Calculated properties

Q: What does PBE+D3 give for wurtzite AlN (space group P63mc)?
A: The frequency of the lowest Γ-point optical mode (negative values denote imaginary frequencies) is 238.9 cm⁻¹, the ε∞ (isotropic average) is 4.515, the directionally averaged long-wavelength refractive index is 2.125 and the linear birefringence (e-ray index minus o-ray index) is 0.052.
Measurements on it find an electronic permittivity of 4.6 and a refractive index of 2.15 (infrared).

Task: estimate the PBEsol result for Hg3SeTe2 (space group P3m1) (-3.6% uniaxial strain along [0001], other dimensions held).
Answer: mean NN distance 2.709 Å, shortest center-to-vertex distance in the Te coordination polyhedron 2.762 Å and distance from Te to its farthest first-shell neighbor 2.786 Å